Computed values

At the RPBE on rescaled r2SCAN geometries level, bromine trapped by the iridium vacancy in IrSi (Pnma) (remark: not checked against measurements; the lowest interstitial has a host atom off its site, which may take a high barrier to reach; the small cell strains the interstitial, raising its energy) shows a log10 of the vacancies per host atom needed to trap half of the Br (100 °C) of -42.7, a log10 of the vacancies per host atom needed to trap half of the Br (400 °C) of -23.5 and a log10 of the vacancies per host atom needed to trap half of the Br (800 °C) of -14.5.
According to HISS, an oxygen vacancy defect (VO) in cubic O3Sc2 (Ia-3) (spin state with total moment 1 μB for defect charge +1 and 0 μB for defect charge 0) (remark: such barriers missed their lab check, and real ones can be far lower) has a classical capture barrier from the configuration-coordinate curves (electron capture at charge +1) of 0.24 eV and a Marcus capture barrier (electron capture at charge +1) of 0.20 eV.
According to r2SCAN, C on O's site near the interface of amorphous HfO2 on amorphous InGaZnO4 (6.7 Å into the amorphous InGaZnO4 from interface 1) (remark: one site in one model; one charge is only metastable; a nearby site is lower; a lower state of another sort isn't counted; includes a wider rearrangement of the stack; the same calculation in HSE06 missed its lab check) has a transition level above valence band of amorphous InGaZnO4 (+4/+3) of 2.80 eV.
According to ωB97M-V/C-PCM//B3LYP-D4 with no outer waters, the aqueous equilibrium [Cu(NO3)2(H2O)4] + NO3⁻ ⇌ [Cu(NO3)3(H2O)2]⁻ + 2 H2O (ligand, in any protonation state: nitrate) (remark: the same calculation in ωB97M-V/SMD missed its lab check) has a log10 of the binding constant at 25 °C of 3.7.
According to HSE06, missing O atom with 2 H atoms added, near the boundary of amorphous La2O3 on amorphous HfO2 (0.5 Å into the a-HfO2 from interface 1) (remark: one site in one model) has a net spin moment (charge state 0) of 0.00 μB.
At the HISS level, a zirconium substitutional on gallium neighboring a gallium vacancy defect (ZrGa–VGa) in monoclinic Ga2O3 (Ga sites with 4 O at avg. 1.84 Å and 6 O at avg. 2.00 Å, spin moment 1 μB for charge -1 and 0 μB for charge -2, metastable state at charges -1 and -2) (remark: one charge is never the lowest (negative U); such values missed their lab check) shows a relaxation energy (charge -1, from the geometry of charge -2) of 1.39 eV, a Huang Rhys factor (charge -1, from the geometry of charge -2) of 33, an effective phonon energy (charge -1, along the -1/-2 configuration coordinate) of 37 meV, a relaxation energy (charge -2, from the geometry of charge -1) of 1.42 eV, a Huang Rhys factor (charge -2, from the geometry of charge -1) of 31 and an effective phonon energy (charge -2, along the -1/-2 configuration coordinate) of 41 meV.
According to r2SCAN+rVV10, the etch step (*N)2(*NH)SiCl + HF(g) + H2O(g) → (*N)2(*NH)SiF + HCl(g) + H2O(g) (HF replacing Cl, with H2O as the proton's relay) on β-Si3N4(0001) with surface group densities of 6.0 nm⁻² for NH2 and 6.0 nm⁻² for NH (in-plane cell area of 1.50 nm²) (remark: this method missed its lab check on barriers; a higher saddle may lie on the way) has an activation barrier (from the adsorbed state) of 1.92 eV.
According to DD-PBE0 on r2SCAN geometries, an added Ti atom in a-Si3N4 (charge +3, Fermi level at the gap centre, ⟨lowest-energy site⟩ averaged over the simulation cells) (remark: not checked against measurements; a learned potential made the glass; the guest binds to a flaw of the glass in some cells) has a solution energy (against a free Ti atom) of -4.00 eV.